Computed values

| compound | symmetry | case | method | average DOS within approximately ±0.2 eV of the Fermi level [states/eV per atom] |
|---|---|---|---|---|
| Zn3InSnSe2 | R-3m | with the lattice vectors of Ni3InSnSe2 | HSE06 | 0.120 |
| Mg2Ni4AsP3 | Amm2 | - | HSE06 | 0.293 |